amorphous InGaZnO4, Zn atom (bonded to 4 O; 3.23 Å from the defect) at interstitial H (charge -1; as H on metal; nearest metals In at 1.9 Å, In at 1.9 Å, Ga at 2.8 Å, Ga at 2.8 Å and Zn at 3.2 Å) | r2SCAN (remark: such values missed their lab check; a learned potential made the glass; usually not the lowest form at this charge; includes a lasting rearrangement of the glass) | nuclear quadrupole coupling constant C_Q of ⁶⁷Zn 33.0 MHz | electric field gradient asymmetry parameter 0.71